First-principles data

Formula; Symmetry; Case; Method; Remark; Result
Mo3Zr2Si4; P2_1/c, #14; neutral Zr-site vacancy, cell size N_atoms = 36; HSE06; -; DOS within ~0.4 eV of E_F 0.409 states/eV per atom
SrPdGa2Si; C2; -; r2SCAN+SOC; -; DOS within ~0.4 eV of E_F 0.314 states/eV per atom
BiRh4Sr2Sb3; C222, #21; neutral Sb-site vacancy (5-fold site), cell size N_atoms = 30; r2SCAN+SOC; -; DOS within ~0.4 eV of E_F 0.572 states/eV per atom
TiNi3Y2Ge4; C222, #21; substitutional Si impurity at the Ge site (site 1 of 3), 1 out of 12; LDA; -; DOS within ~0.4 eV of E_F 0.518 states/eV per atom
B1 InAs; -; substitutional Te impurity at the As site, 1 out of 16; r2SCAN; doubtful; DOS within ~0.4 eV of E_F 0.524 states/eV per atom
BiIn; P4/nmm, #129; -; optB88-vdW; -; DOS within ~0.4 eV of E_F 0.319 states/eV per atom
InAu2Ni2; C2/c, #15; substitutional Sn impurity at the In site, 1 out of 6; r2SCAN+SOC; -; DOS within ~0.4 eV of E_F 0.621 states/eV per atom
Li2UN2; P-3m1; neutral U vacancy, 30-atom cell; PBEsol; -; "DOS within ~0.4 eV of E_F 0.654 states/eV per atom; degree of spin polarisation around E_F 48.77 %; total spin magnetic moment of the cell 5.893 μB; largest local magnetic moment (spin contribution) 1.360 μB"
SnScBa2O6; P4/mmm, #123; -; r2SCAN; -; DOS within ~0.4 eV of E_F 0.720 states/eV per atom
Sn5Ge11; Cm, #8; substitutional Bi impurity at the Sn site (site 1 of 5), 1 out of 15; r2SCAN; doubtful; DOS within ~0.4 eV of E_F 0.139 states/eV per atom
Al2Pt7Ca3; C2/m, #12; neutral Ca-site vacancy (16-fold site), cell size N_atoms = 36; AM05; doubtful: a label or description may not fit the structure that was computed; DOS within ~0.4 eV of E_F 0.452 states/eV per atom
TiZrCN; R3m; neutral Ti vacancy, 28-atom cell; TASK; -; DOS within ~0.4 eV of E_F 0.181 states/eV per atom
AlCo4Nb; F-43m, #216; -; optB86b-vdW; -; "DOS within ~0.4 eV of E_F 1.351 states/eV per atom; degree of spin polarisation around E_F -5.64 %; largest local magnetic moment (spin contribution) 0.107 μB"
VNbS5; P2_1/m, #11; -; HSE12s+SOC; -; DOS within ~0.4 eV of E_F 0.152 states/eV per atom
Nb2ScBa3O9; P-3m1, #164; -; AM05; -; DOS within ~0.4 eV of E_F 0.206 states/eV per atom
Sn3ZrTe7S; Pm, #6; -; rev-vdW-DF2; -; DOS within ~0.4 eV of E_F 0.575 states/eV per atom